r²SCAN ΔSCF run on α-quartz silicon dioxide, Au at the Si position, charge -1, atom: Si with 4 O at 1.60 to 1.63 Å, 3.1 Å from the defect (remark: such values missed their lab check; the frozen core may make Si's shifts 10 to 20% too large) finished: core-level Si 2p binding-energy shift (relative to the perfect crystal) = -1.47 eV, initial-state part of the Si 2p shift (relative to the perfect crystal) = -1.28 eV, final-state (screening) part of the Si 2p shift (relative to the perfect crystal) = -0.19 eV
r²SCAN+rVV10 run on (0001) face of beta-Si3N4 carrying 6.0 NH2 and 6.0 NH groups per square nanometer, etch step (*N)2(*NH)Si(OH) + HF(g) + H2O(g) → (*N)2(*NH)SiF + H2O(g) + H2O(g) (HF replacing OH, with H2O as the proton's relay), cell area 1.50 nm² (remark: this method missed its lab check on barriers; a higher saddle may lie on the way) finished: activation barrier (from the adsorbed state) = 1.61 eV, transition-state energy (relative to the separated reactants) = 0.24 eV, reverse barrier (from the adsorbed products) = 1.61 eV